| crystal | space group | functional | result | measured |
|---|---|---|---|---|
| orthorhombic Al₂ZrSc | Cmmm | r²SCAN | absorption cross section per unit volume of a small sphere in water from 400 to 700 nm 17 μm²/μm³; absorption cross section per unit volume of a small sphere in water from 700 to 1350 nm 5.8 μm²/μm³ | - |
| NaTlCa2I6 | R3 | r²SCAN+rVV10 | minimum Ca–I interatomic distance 3.09 Å; minimum Na–I interatomic distance 3.20 Å; minimum Tl–I interatomic distance 3.38 Å | - |
| tetragonal MnAg₂SiS₄ | I4̄2m | r²SCAN | silver electric field gradient (Vzz) -5.85 ×10²¹ V/m²; EFG asymmetry parameter η at the Ag site 0.00; manganese electric field gradient (Vzz) 5.04 ×10²¹ V/m²; EFG asymmetry parameter η at the Mn site 0.00; Mn NQCC (absolute value) 40.2 MHz; highest-frequency Mn NQR line 12.1 MHz | - |
| orthorhombic Au₆AgMn | Amm2 | r²SCAN | g(EF) 0.34 per eV per atom | - |
| tetragonal CaBa₂B₁₈ | P4/mmm | r²SCAN | bulk modulus K 152 GPa | - |
| KCrS3 | Immm | r²SCAN+rVV10 | conduction-band effective mass along a 2.7 mₑ; electron effective mass me* along the c direction 9.1 mₑ; electron effective mass me* along the b direction 9.3 mₑ | - |
| monoclinic Zr₃In₂Te₆ | C2/m | r²SCAN+rVV10 | hyperbolic bandwidth 0.30 eV; average interband contribution to Im(ε) in the 800–2500 nm range 9.1 | - |
| tetragonal Zn₅PtIr | P4/mmm | r²SCAN | formation energy -0.28 eV atom⁻¹ | - |
| orthorhombic FeNb₂Hf | Cmcm | r²SCAN | absolute value of the spin moment μS at the Fe site (SOC included) 1.01 Bohr magnetons; total spin magnetic moment with spin-orbit coupling 0.64 μB per formula unit | - |
| orthorhombic NiNbP | Pnma | r²SCAN | bare plasma frequency ωpl 2.18 eV; √⟨v_F²⟩ 3.91 ×10⁵ m/s; bulk resistivity × electron mean free path 42.2 ×10⁻¹⁶ Ω m²; lowest Drude plasma frequency 2.04 eV; largest principal value of ωp 2.29 eV; ρλ along the most favorable axis 38.5 ×10⁻¹⁶ Ω m² | - |
| monoclinic Ga₄La₃Si₄ | C2/m | r²SCAN | intensity reflection coefficient at 450 nm 52 %; intensity reflection coefficient at 550 nm 52 %; intensity reflection coefficient at 633 nm 56 %; intensity reflection coefficient at 650 nm 57 % | - |
| tetragonal RuFeLaGe₂ | I4̄m2 | r²SCAN | cell volume per atom 18.4 A^3/atom | - |
| orthorhombic Ta₃GeB | Cmcm | r²SCAN | germanium electric field gradient (Vzz) -2.41 ×10²¹ V/m²; EFG asymmetry parameter η at the Ge site 0.47; Ge NQCC (absolute value) 11.4 MHz; highest-frequency Ge NQR line 1.87 MHz; boron electric field gradient (Vzz) -0.34 ×10²¹ V/m²; EFG asymmetry parameter η at the B site 0.12 | - |
| monoclinic Ti₆BN₃ | P2₁/m | r²SCAN | bulk resistivity times mean free path along the axis where the product is largest 49.7 ×10⁻¹⁶ Ω m² | - |
| monoclinic Al₂Ca₂SiO₇ | P2₁ | r²SCAN | ⟨V_Bader⟩(Ca) 12.3 Å³; ⟨V_Bader⟩(Al) 3.5 Å³; ⟨V_Bader⟩(Si) 2.8 Å³; ⟨V_Bader⟩(O) 16.4 Å³ | - |
| rhombohedral GaS | R3̄m | r²SCAN+rVV10 | rate of change of the band gap with pressure -173 meV/GPa; theoretical derivative of the band gap with respect to ln V 5.17 eV; theoretical rate of change of the minimum vertical gap with the natural logarithm of volume 0.49 eV; hydrostatic bulk modulus 29.8 GPa | GaS (P63/mmc): bulk modulus = 37 GPa |
| rhombohedral Al₇Mg₂Ba₃ | R3̄m | r²SCAN | absorptive part of the interband relative permittivity at 0.5 eV 58; absorptive part of the interband relative permittivity at 0.75 eV 51; absorptive part of the interband relative permittivity at 1 eV 39; absorptive part of the interband relative permittivity at 1.25 eV 37; absorptive part of the interband relative permittivity at 1.5 eV 30; absorptive part of the interband relative permittivity at 2 eV 24 | - |
| orthorhombic Au₄Sb | Imma | r²SCAN | absorption cross section per unit volume of a small sphere in water from 400 to 700 nm 14 μm²/μm³; absorption cross section per unit volume of a small sphere in water from 700 to 1350 nm 3.8 μm²/μm³ | - |
| trigonal Hg₃GeSe₂F₆ | P3̄m1 | r²SCAN+rVV10 | effective mass of conduction electrons within the a–b plane 0.54 mₑ; electron effective mass me* along the c direction 1.1 mₑ | - |
| rhombohedral Al₂Au₄ScCa | R3̄m | r²SCAN | bare plasma frequency ωpl 5.56 eV; √⟨v_F²⟩ 7.77 ×10⁵ m/s; bulk resistivity × electron mean free path 13.0 ×10⁻¹⁶ Ω m²; lowest Drude plasma frequency 4.74 eV; largest principal value of ωp 5.93 eV; ρλ along the most favorable axis 11.6 ×10⁻¹⁶ Ω m² | - |
| CrB-type IrTh | - | r²SCAN | absorptive part of the interband relative permittivity at 3 eV 18; absorptive part of the interband relative permittivity at 5 eV 12 | - |
| triclinic C₂₀H₁₆ | P1̄ | r²SCAN+rVV10 | electron effective mass along a direction 9° from [110] 9.6 mₑ; effective mass of electrons at an angle of 5° to the normal of the ab plane 20 mₑ; electron effective mass along a direction 8° from [11̄0] 27 mₑ | - |
| tetragonal MnCu₂O₄ | I4₁/amd | r²SCAN+U shifted to the HSE06 gap | n⊥c (λ = 589 nm) 5.37; refractive index along the c axis at 589 nm 2.61 | - |
| cubic Tc₇U₄Ge₆ | Im3̄m | r²SCAN | density of states at the Fermi level with spin-orbit coupling 0.66 per eV per atom | - |
| tetragonal PdCoLaP₂ | P4/nmm | r²SCAN | bulk modulus K 145 GPa | - |
| monoclinic AuAsO₂ | C2 | r²SCAN+rVV10 | CBM effective mass 0.32 mₑ | - |
| LaFeIn5 | P4/mmm | r²SCAN | formation energy -0.31 eV atom⁻¹ | - |
| tetragonal AlAuZr₆ | P4/mmm | r²SCAN | bulk resistivity times mean free path along the axis where the product is largest 20.6 ×10⁻¹⁶ Ω m² | - |
| monoclinic AlNa₃S₃ | P2₁/c | r²SCAN + spin-orbit coupling | bandgap (r2SCAN, SOC included) 3.65 eV | - |
| VMnCoGe | F-43m | r²SCAN | formation energy -0.17 eV atom⁻¹ | - |
| monoclinic CoSrN₃ | C2/m | r²SCAN | stiffness matrix element C46 -1.8 GPa | - |
| rhombohedral Mn₄TaSc | R3m | r²SCAN | g(EF) 0.55 per eV per atom | - |